DFT results

crystal  symmetry  case  functional  cell volume per atom [Å³/atom]
Ba$_{3}$ZrTi$_{2}$O$_{9}$  P4mm  at 15 GPa  rigid-ion Morse (force field)  12.6
SnGe5Si2  P3m1  -1% uniaxial strain along [0001]  PBEsol  23.2
K$_{3}$Ni$_{2}$F$_{7}$  I4/mmm  -  PBE+U  14.7
In$_{3}$Pb$_{2}$Se$_{2}$  R$\bar{3}$m  -  PBE  29.1
WPF  P-6m2  at 1 GPa  LDA  14.0
Ge$_{2}$Sb$_{2}$Se$_{2}$Te$_{3}$  Cm  +0.5% uniaxial strain along [100]  PBEsol  28.5
B$_{4}$NPAs$_{2}$  Pmm2  at 6 GPa  GFN1-xTB (tight binding)  12.6
OsPAs  Pmn2$_{1}$  -  PBE  16.2
SnPbZr$_{2}$O$_{6}$  Pmm2  -  MACE-MPA-0 (machine-learned potential)  15.2
NaYAsBr  R3m  -  BLYP  29.4
BaSrHfZrO6  F-43m  -  MACE-MPA-0 (machine-learned potential)  14.8
Cu2AlSb  Pmn21  -  PET-OMat-S (machine-learned potential)  16.9
PbSnSSe  P4/mmm  -  r2SCAN  27.0
MgZnSe$_{2}$  P4/mmm  -  MS2  19.4
GaAlAsSb  R3m  -  PET-OMAD-S+D3(BJ) (machine-learned potential)  24.8
Ga$_{2}$AlPAs$_{2}$  P3m1  +1.2% uniaxial strain along [0001]  PBE  22.9